{"formula": "gas-phase reaction Hf(CH3O)(MeCp)2(CH3) + SiH3NHSiH3 → Hf(N(SiH3)2)(CH3O)(MeCp)(CH3) + MeCpH", "case": "second reactant: a molecular model of an imide bridge; surface modeled: silicon nitride; MeCpH: 1-methylcyclopentadiene", "xc": "transition-state theory with Eckart tunneling on PW6B95-D3(BJ)//ωB97X-D3(BJ)", "remark": "not checked against measurements", "log10 of the high-pressure-limit rate constant (cm³ molecule⁻¹ s⁻¹) at 100 °C": -32.6, "log10 of the high-pressure-limit rate constant (cm³ molecule⁻¹ s⁻¹) at 200 °C": -29.3, "log10 of the high-pressure-limit rate constant (cm³ molecule⁻¹ s⁻¹) at 300 °C": -27.0, "log10 of the high-pressure-limit rate constant (cm³ molecule⁻¹ s⁻¹) at 400 °C": -25.4}
{"formula": "La_Hf + V_O complex at the (100)-plane 180° domain wall in Pca2₁ orthorhombic HfO₂", "case": "X_2^- mode keeps its sign across the DW, polar layers unshifted, q = +1, pair at (0.5, 0, 0.5) and (0.25, -0.25, 0.75) in the nonpolar reference cell, O_3c site, 1 pair/51 Å² of DW", "xc": "PBEsol on r²SCAN+rVV10 geometries", "remark": "not checked against measurements; the defect's form is only metastable; uncorrected for its images' field, which can attract the wall; the defect changes its form as the wall passes", "abs(ΔE) between the two domains [eV]": 0.466}
{"formula": "the gas-phase dissociative electron attachment e⁻ + (SiH3)2O → SiH2(OSiH3) + H⁻", "xc": "B2GP-PLYP-D3(BJ)//ωB97X-D3(BJ)", "remark": "not checked against measurements", "minimum energy thermochemically required for the reaction at 0 K [eV]": 3.35}
{"formula": "elemental silicon-I", "case": "substitutional Rh atom, net magnetization 1 μB (q = 0), 0 μB (q = -1)", "xc": "HSE06", "(-1/0) thermodynamic transition level above the valence band edge [eV]": 0.88, "(-1/0) thermodynamic transition level below the conduction band edge [eV]": 0.26, "experiment": "Si (Fd-3m): defect level below the conduction band = 0.33 eV (for Rh, acceptor, substitutional, hydrogenated sample)"}
{"formula": "the reaction CHCHCHCHCCHO* + O* → CCHCHCHCCHO* + OH* on Ir(211)", "xc": "harmonic transition-state theory on r²SCAN+rVV10//rev-vdW-DF2", "remark": "the same calculation in rev-vdW-DF2 missed its lab check on barriers; a much lower path may exist", "base-10 logarithm of the per-site forward rate constant in s⁻¹ at 200 °C and unit coverages": -12.7, "base-10 logarithm of the per-site forward rate constant in s⁻¹ at 300 °C and unit coverages": -8.1, "base-10 logarithm of the per-site forward rate constant in s⁻¹ at 400 °C and unit coverages": -4.8, "base-10 logarithm of the per-site reverse rate constant in s⁻¹ at 300 °C and unit coverages": -5.8}
{"formula": "m-hafnium dioxide", "case": "Hf-site Mo, total magnetic moment 1 μB for q = -3 and 0 μB for q = -4, metastable configuration at q = -3", "xc": "DD-r²SCAN", "remark": "one charge is never the lowest (negative U); the host also self-traps holes; such values missed their lab check", "vertical emission energy for radiative hole capture at charge state -4 [eV]": 5.18}
{"formula": "RuH(PF₃)₃* → Ru(PF₃)₃* + H* on the Al-terminated RuAl(100) surface", "xc": "harmonic transition-state theory on rev-vdW-DF2", "remark": "this method missed its lab check on barriers", "lg(k_fwd/s⁻¹) at 200 °C": 7.4, "lg(k_fwd/s⁻¹) at 300 °C": 8.5, "lg(k_fwd/s⁻¹) at 400 °C": 9.2, "base-10 logarithm of the per-site reverse rate constant in s⁻¹ at 300 °C and unit coverages": 3.5}
{"formula": "shorted MIM structure with TiC(001) plates and a (001)-oriented P4mm KNbO₃ insulator", "case": "17 cation planes thick, ending in KO, rock-salt TiC strained to fit the film, abrupt single-domain model", "xc": "HSE06 band edges on the r²SCAN+rVV10 line-up", "remark": "this method missed its lab check; the electrode is strained by up to 8.1%; sensitive to the k-mesh; carriers spilled into the film in r2SCAN+rVV10, so barriers and fields reflect a pinned band edge, not the interface", "electron barrier Φ_e at the interface with negative bound polarization charge [eV]": 0.47, "Schottky barrier for electrons Φ_Bn (P toward the contact) [eV]": -0.28, "hole SBH at the interface on the tail side of the polarization vector [eV]": 2.43, "Φ_p (P pointing toward the interface) [eV]": 3.18}
{"formula": "H at a subsurface interstitial site of the Al/Rh-terminated RhAl(110) surface", "case": "hydrogen overlayer of 10.6 atoms/nm² (8 per cell), most loosely bound atom at its most stable interstitial site 2.15–4.3 Å deep, others left adsorbed", "xc": "rev-vdW-DF2", "Δr_max of the host atoms (due to all H in the cell) [Å]": 0.20, "energy cost of the host-lattice distortion caused by all H atoms in the cell together [eV]": 0.60}
{"formula": "conversion of aqueous [Cu(H₂O)₆]²⁺ to [Cu(C₂H₂N₃)(H₂O)₅]⁺ by uptake of C₂H₂N₃⁻ and loss of H₂O", "case": "ligand, in any protonation state: 1,2,4-triazole", "xc": "PBE0-D3(BJ)/SMD//B3LYP-D4 with no outer waters", "remark": "the same calculation in ωB97M-V/SMD missed its lab check; the method's mean absolute error on like measurements is 8.8 log units", "base-10 logarithm of the binding constant K at 25 °C": 14.1}
{"formula": "antipolar orthorhombic (Pbca) ZrO2 with Gd on 12.5% of the cation sites, Ge on 6.25% of the cation sites and compensating vacancies on 3.12% of the O sites", "case": "stress-free, one quasi-random Zr26Gd4Ge2O62 cell", "xc": "r²SCAN+rVV10", "cell volume normalised by the number of cation sites [Å^3]": 34.37}
{"formula": "In-Ga-Zn oxide (amorphous, 2:2:1 metal atomic ratio)", "case": "O atom (bonded to 2 In, 1 Ga and 1 Zn at 1.85 to 2.28 Å), defect-free, melt-quenched sample 3", "xc": "LAK on r²SCAN geometries", "remark": "such values missed their lab check; a learned potential made the glass", "electric quadrupole coupling constant C_Q of the O-17 nucleus [MHz]": 2.70}